Within harmonic transition-state theory on r²SCAN+rVV10//rev-vdW-DF2, the reaction CH2NC* → CH2* + CN* on Mo(110) (remark: the same calculation in rev-vdW-DF2 missed its lab check on barriers) is found to have a log10 of the forward rate constant in s⁻¹ at 200 °C of 7.0, a log10 of the forward rate constant in s⁻¹ at 300 °C of 8.1, a log10 of the forward rate constant in s⁻¹ at 400 °C of 8.8 and a base-10 logarithm of the per-site reverse rate constant in s⁻¹ at 300 °C and unit coverages of -5.7.
RuH(PF2)(PF3)* → RuH(PF3)* + PF2* on Ru(0001) was studied in harmonic transition-state theory on r²SCAN+rVV10//rev-vdW-DF2 (remark: the same calculation in rev-vdW-DF2 missed its lab check on barriers; the barrier may be too low, as DFT didn't follow the whole path; an earlier saddle may be higher), where its log10 of the forward rate constant in s⁻¹ at 200 °C equals 5.3, its log10 of the forward rate constant in s⁻¹ at 300 °C equals 6.6 and its log10 of the forward rate constant in s⁻¹ at 400 °C equals 7.6.
Within harmonic transition-state theory on RPBE//rev-vdW-DF2, the reaction SiCl2* → SiCl* + Cl* on Rh(211) is found to have a log10 of the forward rate constant in s⁻¹ at 200 °C of 12.2, a log10 of the forward rate constant in s⁻¹ at 300 °C of 12.2, a log10 of the forward rate constant in s⁻¹ at 400 °C of 12.3, a base-10 logarithm of the per-site reverse rate constant in s⁻¹ at 300 °C and unit coverages of 1.0 and a common logarithm of the reaction probability per molecule striking the surface from the gas at 300 °C of 0.0.
the O*-assisted transformation of Ir(acac)3* into Ir(CH3C(O)CC(CH3)O)(acac)2* and OH* on Ir(211) (acac: acetylacetonate) was studied in harmonic transition-state theory on RPBE//rev-vdW-DF2, where its log10(k_f/s⁻¹) at 200 °C, per site at unit coverages equals 1.7, its log10(k_f/s⁻¹) at 300 °C, per site at unit coverages equals 3.7, its log10(k_f/s⁻¹) at 400 °C, per site at unit coverages equals 5.1 and its base-10 logarithm of the per-site reverse rate constant in s⁻¹ at 300 °C and unit coverages equals 2.3.